First-principles data

polar orthorhombic (Pca21) HfO2 with Ti on 12.5% of the cation sites, lattice-matched to the polar phase's (111) plane under 0% biaxial strain, own minimum-energy orientation, cation disorder from a single Hf28Ti4O64 SQS
functional: r²SCAN+rVV10
mean atomic charge of Ti from Bader analysis: 2.36 e
mean atomic charge of Hf from Bader analysis: 2.73 e
mean atomic charge of O from Bader analysis: -1.34 e